DFT results

r2SCAN predicts that an O atom (bonded to 3 In and 1 Zn; 2.91 Å from the defect) at interstitial H (charge +1; as a hydroxyl; nearest metals Zn at 2.3 Å, Zn at 2.4 Å, In at 2.6 Å, Zn at 2.7 Å and Ga at 2.9 Å) in amorphous InGaZnO4 of low density (4.75 g/cm³) (remark: such values missed their lab check; a learned potential made the glass) has a ¹⁷O C_Q of -3.02 MHz and an asymmetry parameter of the nuclear quadrupole interaction of 0.83.